| Formula | Symmetry | Method | Electronic density of states near the Fermi level (within about 0.4 eV) [states/eV per atom] | Highest phonon frequency at q = 0 for the cell used in the calculation [1/cm] |
|---|---|---|---|---|
| Pt₃Mg | Pm-3m | HISS | 0.588 | 288.2 |